First-principles data

When scandium(III) phosphate (ScPO4) (space group No. 82) (using the AlPO4 cell parameters) is calculated with PBE+D3(BJ)-ATM, the lowest zone-centre optic mode frequency (negative when imaginary) is 107.1 cm-1. When In2GaAl4N7 (space group Imm2) is calculated with PET-OMAD-S (machine-learned potential), the lowest zone-centre optic mode frequency (negative when imaginary) is 78.50 cm-1. When BAlN2 (space group No. 187) is calculated with PBE, the lowest zone-centre optic mode frequency (negative when imaginary) is -277.4 cm-1. When GeSi3 (space group P2/m) is calculated with LDA, the lowest zone-centre optic mode frequency (negative when imaginary) is 76.86 cm-1. We ran PET-MAD-S 1.6+D3(BJ) (machine-learned potential) on sodium bismuth tetrafluoride (NaBiF4) (space group No. 166) and found that its lowest zone-centre optic mode frequency (negative when imaginary) is 79.95 cm-1. When MoWS4 (space group No. 187) (2 GPa) is calculated with PBE+D3(BJ), the lowest zone-centre optic mode frequency (negative when imaginary) is 39.38 cm-1, the orientationally averaged electronic relative permittivity ε_r,∞ is 12.69 and the static refractive index n(0) averaged over directions is 3.562. We ran LDA on AlGaNP (space group No. 156) and found that its lowest zone-centre optic mode frequency (negative when imaginary) is 112.9 cm-1. When fluorite-type lanthanum dihydride is calculated with r2SCAN, the lowest zone-centre optic mode frequency (negative when imaginary) is 803.7 cm-1. When Hg3Zn3BeS7 (space group No. 160) is calculated with PET-OMat-S (machine-learned potential), the lowest zone-centre optic mode frequency (negative when imaginary) is 20.99 cm-1. When Ga6Au4Rb (space group No. 187) is calculated with PET-OMat-S (machine-learned potential), the lowest zone-centre optic mode frequency (negative when imaginary) is 44.11 cm-1. When GaInO3 (space group No. 161) ((0001) biaxial strain, ε = +0.8%) is calculated with PET-MAD-S 1.6 (machine-learned potential), the lowest zone-centre optic mode frequency (negative when imaginary) is 141.9 cm-1. We ran PET-OMAD-S (machine-learned potential) on Pt2Mo-type Ni2V (+1% [100] uniaxial strain) and found that its lowest zone-centre optic mode frequency (negative when imaginary) is 186.1 cm-1. When Ni2Pt2SiGe3 (space group No. 6) is calculated with PET-OMat-S (machine-learned potential), the lowest zone-centre optic mode frequency (negative when imaginary) is 62.33 cm-1. When δ-hafnium(III) nitride ((001) biaxial strain, ε = +2.4%) is calculated with PET-OMat-S (machine-learned potential), the lowest zone-centre optic mode frequency (negative when imaginary) is 417.2 cm-1. We ran EAM (force field) on TiMoCo6 (space group P4/mmm) and found that its lowest zone-centre optic mode frequency (negative when imaginary) is 89.12 cm-1. We ran MACE-MPA-0 (machine-learned potential) on aluminum orthoniobate (AlNbO4) (space group No. 30) ((100)-plane biaxial strain: -2.25%, cell clamped out of plane) and found that its lowest zone-centre optic mode frequency (negative when imaginary) is 138.2 cm-1. When Cd2OFCl (space group No. 67) is calculated with SevenNet-l3i5 (machine-learned potential), the lowest zone-centre optic mode frequency (negative when imaginary) is -29.34 cm-1. When TiSiC2 (space group No. 160) ([0001] axis strained by +2%, remaining dimensions unchanged) is calculated with PET-OMat-S (machine-learned potential), the lowest zone-centre optic mode frequency (negative when imaginary) is 160.6 cm-1. When V2IrNiSi2 (space group R3m) is calculated with PET-OMat-S (machine-learned potential), the lowest zone-centre optic mode frequency (negative when imaginary) is 118.4 cm-1. We ran PET-MAD-S 1.6 (machine-learned potential) on a 2D slab of Si3H (biaxial strain ε_∥ = -1%) and found that its lowest zone-centre optic mode frequency (negative when imaginary) is 70.43 cm-1. We ran PBE on NiRuGe2 (space group No. 123) ((001) biaxial strain, ε = +1.5%) and found that its lowest zone-centre optic mode frequency (negative when imaginary) is 93.25 cm-1. When 2H-SiGe ((0001) biaxial strain, ε = +3.6%) is calculated with r2SCAN, the lowest zone-centre optic mode frequency (negative when imaginary) is 71.34 cm-1. When fluorite TiO2 (space group Fm-3m) is calculated with PBE, the lowest zone-centre optic mode frequency (negative when imaginary) is -84.79 cm-1, the orientationally averaged electronic relative permittivity ε_r,∞ is 10.11, the static refractive index n(0) averaged over directions is 3.180 and the signed birefringence (n_ε − n_ω) is 0.000. Experiment gives TiO2 (orthorhombic) a refractive index of 2.586 (293 K). Experiment gives TiO2 (rutile, P42/mnm) an electronic permittivity of 7 (single crystal, direction not clearly stated) and a size of the birefringence of 0.287 (visible). When alpha-cadmium indium selenide (-2.4% [100] uniaxial strain) is calculated with PBEsol, the lowest zone-centre optic mode frequency (negative when imaginary) is 47.57 cm-1.